DFT results

With r2SCAN, we obtain for a Re-on-Si substitution in CoSi2 (cobalt disilicide) (space group Fm-3m) a q_Bader(Re) of 0.28 e, a μ(Re) of 0 μ_B, a V_rel of 4.6 Å^3, a closest Re-Co contact of 2.30 Å and a closest Re-Si contact of 2.69 Å.
Calculations on a 6-atom Bi cluster on monolayer 1T-PtSe2 (lowest form found, unreacted with the surface) with rev-vdW-DF2 (remark: the same calculation in r2SCAN+rVV10 missed its lab check) yield an average adatom–adatom binding energy per atom of the cluster, isolated-adatom reference (positive = attractive) of 1.56 eV, a single-atom removal energy, referenced to an isolated adatom on the surface of 1.81 eV, an average binding energy per atom of the supported cluster, free-atom reference (positive = bound) of 2.42 eV, a binding energy relative to separate adsorbed clusters of 4 and 2 atoms (positive if bound) of 1.17 eV and a binding energy relative to separate adsorbed clusters of 3 and 3 atoms (positive if bound) of 1.69 eV.
With HSE06-D3(BJ)//r²SCAN+rVV10, we obtain for the reaction NH3(g) + CH3* → NH2* + CH4(g) (exchange with a surface group; the molecule's H atom bonds to the surface group's C atom, and the rest of the molecule stays on the surface) at a surface Ga atom on otherwise bare GaN(10-10) surface under −1.5% biaxial strain (next to an H-covered N atom, in-plane cell area 1.28 nm²) (remark: not checked against measurements; a higher saddle may lie on the way; the barrier may be largely the molecule's release from another site; the saddle covers only a later part of the step) a surface reaction barrier from the adsorbed reactant, E_act of 1.56 eV and a ΔE‡ measured from the infinitely separated reactants of -0.15 eV.
Calculations on Pt on a lattice site neighboring an O interstitial defect in diamond cubic silicon (space group Fd-3m) (ground-state configuration in each charge state) with r2SCAN yield a lowest principal value of the force dipole tensor at defect charge q = +1, Fermi level at the top of the valence band (positive when it dilates the crystal) of -0.3 eV, a median eigenvalue of Pij for q = +1 and EF = Ev (positive = lattice expansion) of 1.6 eV and a highest principal component of the elastic dipole tensor, P_max (charge state +1, Fermi level at the valence band maximum, positive for expansion of the host) of 18.5 eV.